Within r²SCAN+rVV10, aluminum silicon phosphorus oxide glass (Si/(Al+Si+P) = 0.36, P/(Al+Si+P) = 0.07) (remark: a learned potential made the glass) is found to have an ε∞ of 2.42 and a static dielectric constant (electronic + ionic) of 5.54.

Within r²SCAN+rVV10, boron lanthanum silicon oxide glass (La/(B+La+Si) = 0.37, Si/(B+La+Si) = 0.07) (remark: a learned potential made the glass) is found to have an ε∞ of 3.05 and a static dielectric constant (electronic + ionic) of 11.2.

Within r²SCAN+rVV10, LaAlHfON glass (21.3 at.% La, 17.1 at.% Al, 4.3 at.% Hf, 39.5 at.% O and 17.8 at.% N) (remark: a learned potential made the glass) is found to have an ε∞ of 4.52 and a static dielectric constant (electronic + ionic) of 21.0.

tantalum silicon aluminum titanium oxide glass (Si/(Ta+Si+Al+Ti) = 0.21, Al/(Ta+Si+Al+Ti) = 0.13, Ti/(Ta+Si+Al+Ti) = 0.13) was studied in r²SCAN+rVV10 (remark: a learned potential made the glass), where its ε∞ equals 3.67 and its static dielectric constant (electronic + ionic) equals 12.3.